[PBEsol] AuGe2 (Fm-3m): cell volume per atom = 20.0 Å³/atom
[LDA] CoNiIn2 (P4/mmm): cell volume per atom = 14.4 Å³/atom